When P5Ti4 (space group I4/m) is calculated with GGA-PBEsol, the density of states within about 0.2 eV of the Fermi level is 0.410 states/eV per atom, the shear modulus (Hill average) is 64.87 GPa, the Young's modulus (Hill average) is 162.6 GPa, the elastic constant C11 is 221.5 GPa, the elastic constant C12 is 57.24 GPa and the elastic constant C13 is 36.65 GPa.